DFT results

Cd1 S1 Se2 Te1 Zn3 in Cm by vdW-DF3-opt1 => enthalpy of formation -0.59 eV/atom
Mg-Y-Ag compound MgYAg2 in Fm-3m by LAK (remark: doubtful: it includes the strain energy of another functional's geometry) => enthalpy of formation -0.17 eV/atom